{"compound": "GaAlPSb", "space_group": "Pmm2", "system": "uniaxial strain ε = -2.4% along [010]", "method": "PBEsol", "longest Sb–neighbour distance in the first coordination sphere [angstrom]": 2.609, "average lateral strain [%]": 0.594}